Compound & Symmetry & Case & Theory & Remark & Result \\
\hline
structurally distorted (100)-oriented cubic TaN with a bare surface & - & C atom (bonded to H and 2 C, and to Ta of the surface; C-C 1.36 to 1.47 Å, C-surface Ta 2.85 Å; one of 2 alike) of intact adsorbed MgCp2, adsorbate coverage of 0.65 per nm² & r2SCAN+rVV10 & the thin slab distorts; the surface is metastable, as it has a lower form; partly dissociated, with a bond stretched by over 18% & bond distance R(C–H) 1.09 Å; Δz above the uppermost heavy atom of the adsorbate-free surface 1.9 Å \\
O-doped SiGe (F-43m, 6.25% of Ge sites substituted, 1.5×10²¹ cm⁻³) & - & ordered alloy, periodic array of neutral dopants, at the undoped r2SCAN lattice, site symmetry mm2, no spin-orbit coupling & r²SCAN & not checked against measurements; the host is distorted throughout the cell; its carriers are neither clearly free nor bound & CBM energy of the doped crystal relative to the pristine CBM, after alignment at the host cores -0.042 eV; remaining spectral weight at the bottom of the conduction band 83 %; O contribution to the conduction band minimum 3.2 % \\
amorphous InGaZnO4 with 6.9 OH per nm² & - & band of the bend of OH bonded to Ga (the lower in wavenumber of 2 such; one mode per cell) at the reacting site before the step O-H* + AlMe3 → O-AlMe2* + CH4, 1.2 nm² cell & rev-vdW-DF2 & such values missed their lab check in r2SCAN+rVV10; one small patch, and a learned potential made the glass & harm. freq. 825 cm^-1 \\
HfO$_{2}$/SiO$_{2}$/Si$_{0.75}$Ge$_{0.25}$(001) (channel strained to Si) & - & O atom (bonded to 2 Si at 1.61 to 1.64 Å with an angle of 145°; 3.5 Å from the defect's centre; 1.0 Å into the amorphous SiO2 from the Si0.75Ge0.25/SiO2 interface at the channel's upper face) at an O vacancy with added H and OH (charge 0; 0.2 Å into the amorphous SiO2 from the Si0.75Ge0.25/SiO2 interface at the channel's upper face) in a stack & PBEsol ΔSCF on HSE06 geometries & atoms' shifts narrowly missed their lab check; one small model of the interface; the alloy is an ordered stand-in & E$_{B}$(O 1s) − mean E$_{B}$(O 1s, interior of defect-free a-SiO$_{2}$ on the upper channel face) -0.37 eV; initial-state effect on the O 1s core-level shift relative to the mean O 1s line of pristine amorphous SiO$_{2}$ on the channel's upper face 0.08 eV; screening contribution to the O 1s CLS vs. the mean line in defect-free amorphous SiO$_{2}$ on the upper face of the channel -0.45 eV \\
α-Ga2O3 & R-3c & Ni on Ga's site, charge -1, 2 unpaired electrons, no free-carrier scattering, 1e20 defects/cm³ & HSE06 (partly with r2SCAN force constants) + T-matrix and Boltzmann transport & the same calculation in r2SCAN missed its lab check on dopants that give free carriers; the defect's scattering is probably a little low; leaves out scattering by the defect's spin or reorientation & mean phonon-defect scattering rate τ⁻¹ at a frequency of 1.5 THz 0.078 ns⁻¹; mean phonon-defect scattering rate τ⁻¹ at a frequency of 2 THz 0.30 ns⁻¹; mean phonon-defect scattering rate τ⁻¹ at a frequency of 3 THz 2.5 ns⁻¹; mean phonon-defect scattering rate τ⁻¹ at a frequency of 4 THz 16 ns⁻¹; mean phonon-defect scattering rate τ⁻¹ at a frequency of 6 THz 21 ns⁻¹; mean phonon-defect scattering rate τ⁻¹ at a frequency of 8 THz 18 ns⁻¹ \\
gas-phase reaction Hf(CH3)2Cp2 + Si(NH2)4 → Hf(CH3)2(NH2)Cp + Si(NH2)3(cyclo[CHCHCHCHCH]) & - & second reactant: a molecular model of an amino group; surface modeled: silicon nitride & ωB97X-D3(BJ) & - & length of the reacting Hf–C bond in the first reactant 2.50 Å; MBO(Hf–C) for the reacting bond in the first reactant 1.67; q(Hf) (Hirshfeld, reactant 1) 0.53 e; reacting Si-N bond distance in reactant 2 1.72 Å; Mayer's bond order for the reacting silicon-nitrogen bond in the second-listed reactant 1.18; Si Hirshfeld charge (reactant 2) 0.46 e \\
cubic Al1 Rh1 & Pm-3m, #221 & tantalum substituting for rhodium, rich limits from the elemental reference phases or the onset of spontaneous vacancy formation, neglecting secondary compound phases & optB86b-vdW on r2SCAN geometries & not checked against measurements & defect formation energy of dissolved Ta, Rh-rich chemical potentials, bulk Ta reference 3.18 eV; defect formation energy of dissolved Ta, Al-rich chemical potentials, bulk Ta reference 1.45 eV \\
hexagonal La2O3 & P-3m1 & Ge on La's site next to interstitial O, charge 0, spin 1/2, about C1 symmetry, nucleus: La with 7 O at 2.36 to 2.72 Å, 2.63 Å from the atom with the most spin & DD-PBE0 on HSE06 geometries & this charge is never the stable one & spin density integrated over the atom's Voronoi cell -0.003 electrons \\
one He atom on free-standing graphene with a four-atom hole (one C and its three neighbours) & - & physisorbed & rev-vdW-DF2 on r2SCAN+rVV10 geometries & - & total spin magnetic moment 0.01 μ_B \\
ZnTe & F-43m & Al on Zn's site next to interstitial H, in its lowest form at each charge & HSE & the pair may not be bound; not checked against measurements & formation energy relative to the unstrained crystal at -1.5% hydrostatic volume strain, charge +2, Fermi energy at the valence band edge 125 meV; formation energy relative to the unstrained crystal at +1.5% hydrostatic volume strain, charge +2, Fermi energy at the valence band edge -123 meV; strain-induced change in formation energy of the defect in charge state +2 with the Fermi level at the valence band maximum, most favourable orientation, (001) biaxial strain of +2% 17 meV; formation enthalpy change of the defect in charge state +2 with uniaxial loading along [110] to -1% strain, preferred orientation, Fermi energy at the valence-band edge 127 meV; formation enthalpy change of the defect in charge state +2 with uniaxial loading along [110] to +1% strain, preferred orientation, Fermi energy at the valence-band edge -5 meV \\
6-cation-layer free-standing (100) slab of α-PbO$_{2}$-structured TiO$_{2}$ (Pbcn) & - & reference cell for hkl: 4.5 × 5.5 × 4.9 Å, adsorbate loading per face: 1 H$_{2}$O per 27 Å² & r2SCAN+rVV10 & not checked against measurements & interlayer relaxation between cation layers 1 and 2 relative to the bulk (numbered from the surface, averaged over both faces) -0.1 %; interlayer relaxation between cation layers 2 and 3 relative to the bulk (numbered from the surface, averaged over both faces) -0.3 %; interlayer relaxation between cation layers 3 and 4 relative to the bulk (numbered from the surface, averaged over both faces) -0.1 % \\
interstitial H in non-crystalline Sn-Zn oxide of metal ratio Sn:Zn = 1:1 & - & 155-atom supercell, sample 4, E$_{F}$ at the CBM, referenced to ½H$_{2}$ & DD-PBE0 & a learned potential made the glass; the activation energy is too high, to judge by measurements on In-Ga-Zn oxides & E$_{f}$ + E$_{m}$ (lowest formation energy, long-range migration barrier), q = +1 0.33 eV \\